{"formula": "monoclinic Ag", "sg": "C2/m", "case": "neutral Ag vacancy (Va_Ag) (site 2 of 2), periodic cell with 27 atoms", "xc": "LAK", "DOS near E_F (about ±0.4 eV) [states/eV per atom]": 0.247}
{"formula": "C15 HfMo2", "case": "substitutional Sc impurity at the Hf site (Sc_Hf), 12.5% Sc substitution", "xc": "r2SCAN", "DOS near E_F (about ±0.4 eV) [states/eV per atom]": 0.584}
{"formula": "hexagonal Cu3Sn", "sg": "P6_3/mmc", "case": "substitutional Co impurity at the Cu site (Co_Cu), 16.7% Co substitution", "xc": "r2SCAN", "remark": "doubtful: the cell isn't fully relaxed", "DOS near E_F (about ±0.4 eV) [states/eV per atom]": 0.385, "spin polarization around the Fermi energy [%]": -26.25, "total magnetization of the cell [Bohr magnetons]": 1.653, "maximum local spin moment [Bohr magnetons]": 1.618}
{"formula": "Hf4C3N", "sg": "Pm-3m", "case": "neutral Hf interstitial, 32-atom cell", "xc": "PBE", "DOS near E_F (about ±0.4 eV) [states/eV per atom]": 0.247}
{"formula": "trigonal VNbCN", "sg": "P3m1", "xc": "revPBE", "DOS near E_F (about ±0.4 eV) [states/eV per atom]": 0.507}
{"formula": "monoclinic Hf4ZrN5", "sg": "C2/m", "case": "neutral vacant Hf site (Va_Hf) (site 1 of 2), periodic cell with 30 atoms", "xc": "r2SCAN", "DOS near E_F (about ±0.4 eV) [states/eV per atom]": 0.220}
{"formula": "orthorhombic Co3NiSi8", "sg": "Cmmm", "case": "neutral O interstitial defect (O_i), periodic cell with 24 atoms", "xc": "r2SCAN", "DOS near E_F (about ±0.4 eV) [states/eV per atom]": 0.211}
{"formula": "monoclinic ZrTiSe3Te", "sg": "Pm", "case": "neutral vacant Se site (Va_Se) (site 2 of 3), periodic cell with 24 atoms", "xc": "LDA", "DOS near E_F (about ±0.4 eV) [states/eV per atom]": 0.407}
{"formula": "orthorhombic W3Mo3B2P2", "sg": "Amm2", "xc": "TPSS", "DOS near E_F (about ±0.4 eV) [states/eV per atom]": 0.557}
{"formula": "monoclinic Ga5N2P2As", "sg": "Cm", "case": "substitutional C impurity at the N site (C_N) (site 1 of 2), on 1 of 6 sublattice sites", "xc": "LDA", "DOS near E_F (about ±0.4 eV) [states/eV per atom]": 0.089}
{"formula": "trigonal Ta3NbV2N6", "sg": "P3", "xc": "PBE", "DOS near E_F (about ±0.4 eV) [states/eV per atom]": 0.205, "mixing energy relative to TaVN2 and TaNbN2 in the P-6 structure [meV atom⁻¹]": 14.15}
{"formula": "orthorhombic Ti4W2NbMoSi8", "sg": "Amm2", "xc": "r2SCAN", "DOS near E_F (about ±0.4 eV) [states/eV per atom]": 0.415, "mixing energy relative to Ti2WMoSi4 and Ti2WNbSi4 in the Pmm2 structure [meV atom⁻¹]": -0.621}